{"compound": "CaTiF₆", "space_group": "C2/m", "system": "lutetium dopant on a calcium site (LuCa), 1 in every 4 substituted", "method": "DFT (r2SCAN)", "net spin moment of the cell [μB]": 1, "largest spin moment on one atom [μB]": 0.326}
{"compound": "ZnMoF₆", "space_group": "R3̄", "method": "r2SCAN+rVV10", "largest spin moment on one atom [μB]": 1.281}
{"compound": "Hf2NiCu3Ga2", "space_group": "P3m1", "method": "DFT-PBEsol", "density of states within about 0.2 eV of the Fermi level [states/eV per atom]": 0.437, "shear modulus (Hill average) [GPa]": 72.24, "Young's modulus (Hill average) [GPa]": 187.7, "elastic constant C11 [GPa]": 255.2, "elastic constant C12 [GPa]": 121.4, "elastic constant C13 [GPa]": 93.22}
{"compound": "MgInAl", "space_group": "I4mm", "system": "neutral In-on-Mg antisite, 27-atom cell, from the pure elements", "method": "hybrid DFT (HSE06)", "remark": "doubtful: it includes the strain energy of another functional's geometry", "defect formation energy [eV]": 0.3}
{"compound": "HfSnS₂Te₂", "space_group": "P3m1", "method": "rVV10", "density of states within about 0.4 eV of the Fermi level [states/eV per atom]": 0.354}
{"compound": "HgPo", "space_group": "P3₁21", "method": "DFT-PBEsol", "shear modulus (Hill average) [GPa]": 12.27, "Young's modulus (Hill average) [GPa]": 31.83, "elastic constant C11 [GPa]": 39.96, "elastic constant C12 [GPa]": 14.10, "elastic constant C13 [GPa]": 20.87, "elastic constant C33 [GPa]": 45.69}
{"compound": "Pd₂Co₂Ni₂SiGe₂", "space_group": "Pm", "method": "SOGGA", "theoretical band gap [eV]": 0.0}
{"compound": "BaAs3", "space_group": "P21/c", "method": "GW (G0W0 from r2SCAN)", "theoretical band gap [eV]": 1.6}